Calculated properties

r2SCAN predicts that a neutral Al vacancy (V_Al) (site 3 of 3) in Al3InSc3N7 in Cm, No. 8 (42-atom supercell) has an average outward movement of the atoms coordinating the defect site of 0.188 Å and a displacement d_max of the most displaced host atom of 0.230 Å. PET-OMAD-S (machine-learned potential) gives the (010) surface of Hf5TaC6 in C2/m (4.9 Å film) a specific surface energy of 3.8 J/m2. vdW-DF2 gives Ti2ZrHfS4Se4 in C2/m, No. 12 a B_0 of 31 GPa. r2SCAN predicts that a neutral native Zn interstitial (Zn_i) in GaZnNi in Pmmm, No. 47 (36-atom supercell) has a density of states within about 0.4 eV of the Fermi energy of 0.355 states/eV per atom.